First-principles data

Hg3Se2S [Cc] by r2SCAN+rVV10 -> elastic constant (C46) -6.4 GPa
SrCa2Ag4 [Immm] by DFT-r2SCAN -> elastic constant (C11) 44.9 GPa, elastic constant (C12) 31.2 GPa, elastic constant (C13) 27.0 GPa, elastic constant (C22) 65.2 GPa, elastic constant (C23) 38.7 GPa, elastic constant (C33) 70.6 GPa